First-principles data

Compound & Space group & System & Functional & Remark & Result \\
\hline
monoclinic HfO2 & P21/c & N on O's site next to Si on Hf's site, charge +3, on the O site with 3 Hf at 2.04 to 2.14 Å & r²SCAN & such values missed their lab check & initial-state O 1s ΔBE referenced to the defect-free host (1 atom, distance to defect center 3.4 Å, algebraic minimum over 2 nonequivalent sites at that distance) 0.55 eV; O 1s BE(defective) − BE(pristine), initial state only, single atom, higher-valued of 2 kinds of site at 3.4 Å from the defect centre 0.69 eV; O 1s XPS binding energy shift from the pristine host (initial-state approximation, one atom 3.5 Å away from the defect center) 1.04 eV; O 1s XPS binding energy shift from the pristine host (initial-state approximation, one atom 4.1 Å away from the defect center) 0.58 eV; O 1s XPS binding energy shift from the pristine host (initial-state approximation, one atom 5.4 Å away from the defect center) 0.86 eV \\
alpha-quartz SiO2 & P3221 & Al on Si's site next to interstitial H, charge 0 & r²SCAN & such values missed their lab check & O 1s XPS binding energy shift from the pristine host (initial-state approximation, one atom 0.9 Å away from the defect center) 1.79 eV; O 1s XPS binding energy shift from the pristine host (initial-state approximation, one atom 1.8 Å away from the defect center) -1.03 eV; O 1s XPS binding energy shift from the pristine host (initial-state approximation, one atom 2.4 Å away from the defect center) -1.06 eV; Si 2p XPS binding energy shift from the pristine host (initial-state approximation, one atom 2.5 Å away from the defect center) 0.63 eV; O 1s XPS binding energy shift from the pristine host (initial-state approximation, one atom 2.6 Å away from the defect center) -1.00 eV; O 1s XPS binding energy shift from the pristine host (initial-state approximation, one atom 3.0 Å away from the defect center) 0.50 eV \\